DFT results

Crystal  Symmetry  System  Theory  Remark  Magnetic moment [μB per atom]
CrCo3  #59  using the CrRu3 cell parameters  DFT (r2SCAN)  doubtful: the cells may be in different spin or electronic states, so their differences needn't come from the stated change  2.2